Computed values

1. Ag4Au4SeS3 in Cm, monoclinic: optB86b-vdW (remark: doubtful: it includes the strain energy of another functional's geometry) energy of mixing from AgAuS and AgAuSe in the P21/m structure 4.673 meV/atom